{"compound": "otherwise H-covered Si(001)-2×1 with rebonded SB steps", "system": "reaction SiCl4(g) → SiCl3* + Cl* (dissociative adsorption) at the two atoms of the upper terrace's last dimer (bare Si and bare Si), 4.73 nm² cell", "method": "transition-state theory on HSE06-D3(BJ)//r2SCAN+rVV10 with a ωB97M-V cluster correction", "remark": "r2SCAN+rVV10 missed its lab check on barriers; a barrierless path may exist", "common logarithm of the rate constant in s⁻¹ for the adsorbed reactant to cross the barrier at 800 °C": 9.8, "common logarithm of the rate constant in s⁻¹ for the adsorbed reactant to cross the barrier at 1000 °C": 10.2}